Calculations on an N atom (bonded to 2 C and Si) of intact adsorbed SiMe2(NMe2)2 on bare C54-TiSi2(001) (coverage 0.64 per nm²) with r²SCAN+rVV10 (remark: the thin slab distorts; the surface is metastable, as it has a lower form) yield a bond length N-C of 1.45 Å, a bond length N-Si of 1.73 Å and a height above the adsorbate-free surface's top heavy atom of 3.1 Å.
Calculations on an N atom (bonded to 2 C and Si) of gaseous (di-sec-butylamino)silane (SiH3(NsBu2)) (isolated molecule) with r²SCAN+rVV10 yield a bond length N-C of 1.47 Å and a bond length N-Si of 1.72 Å.